First-principles data

ordered MgTe₀.₂₅S₀.₇₅ (P4̄3m, No. 215) / MS2 (remark: doubtful: it includes the strain energy of another functional's geometry) / enthalpy of formation: -1.4 eV/atom
IrAsTe (Pmn2₁, No. 31) / r²SCAN-L / enthalpy of formation: -0.4 eV/atom
Na2LaBiTeS3 (Pm) / HSE (remark: doubtful: it includes the strain energy of another functional's geometry) / enthalpy of formation: -1.3 eV/atom
Rh₂LaP₂ (I4/mmm, No. 139) / SCAN / enthalpy of formation: -1.2 eV/atom